Formula	Symmetry	Theory	Calculated onset above band gap [eV]	Onset of direct absorption at 10 per μm [eV]	Direct absorption at 589 nm [per μm]	Efficiency of an ideal solar cell 0.5 μm thick by direct absorption [%]
KNaSe3	Cmc21	r²SCAN+rVV10 shifted to the HSE06 gap	0.19	1.91	16	23.7